{"formula": "vapor-phase BH3 addition to OsO4 producing OsH(O)3(BH2O)", "xc": "CCSD(T)//ωB97X-D3(BJ)", "remark": "not checked against measurements", "heat of reaction ΔH at 298 K [kJ mol⁻¹]": -64.8}
{"formula": "(0001) face of ruthenium with 25% of its hcp hollows filled by oxygen in a 2×2 superstructure", "case": "C atom (bonded to H, 2 C and Mg, and to Ru of the surface) of intact adsorbed MgCp2, at a coverage of 0.99/nm²", "xc": "RPBE ΔSCF on r2SCAN+rVV10 geometries", "remark": "its lab check passed, but had no case like this; partly dissociated, with a bond stretched by over 18%", "C 1s BE (vs. E_F, one-point calibration to experiment) [eV]": 283.90}
{"formula": "transition state of the gas-phase ligand exchange Cu(dmap)2 + BH3 → CuH(dmap) + BH2OCH(CH2N(CH3)2)(CH3)", "case": "doublet path, step 2 of 2; dmap: 1-dimethylamino-2-propoxide", "xc": "ωB97X-D3(BJ)", "unsigned imaginary frequency ν_i [cm-1]": 438, "bond length d_Cu–B of the additional bond between the two reacting species [Å]": 2.47, "Mayer bond order of the additional Cu–B bond between the two reactants": 0.19, "Hirshfeld charge of the first reactant fragment [e]": 0.30, "N_α − N_β on the first reactant fragment": 0.87}
{"formula": "monoclinic ZrO2", "case": "La atom occupying a Zr lattice site, charge +1, spin 1, about C1 symmetry, nucleus: Zr with 7 O at 2.05 to 2.21 Å, 2.05 Å from the atom with the most spin", "xc": "DD-PBE0 on HSE06 geometries", "remark": "a lower, rearranged state exists; the isotropic part lacks core polarization", "⁹¹Zr anisotropic hyperfine coupling constant b (A∥ = a + 2b) [MHz]": -0.34}